Simulation summary

Hf2Zr2SnSe10 (No. 166)
functional: DFT (r2SCAN)
remark: doubtful: it includes the strain energy of another functional's geometry
enthalpy of formation: -1.0 eV/atom

TeMoO6 (No. 123)
functional: DFT (PBE)
cell volume per atom: 14 Å³/atom

BSbO4 (No. 141)
functional: SevenNet-l3i5 (machine-learned potential)
remark: without LO-TO splitting
highest-frequency Γ mode without LO–TO splitting: 915 cm⁻¹

V3Mn3Ga5 (No. 194)
functional: DFT (PBE)
magnetic moment: 0.5 Bohr magnetons per atom